Computed values

Calculations on Co substituting for Ti at the (113) twin boundary in C54 TiSi2 (1.4 solute atoms per nm², with a the shortest axis and c the longest) with RPBE (remark: not checked against measurements) yield a segregation energy from the same sort of site in bulk TiSi2 (negative if bound) (most stable site) of -1.60 eV.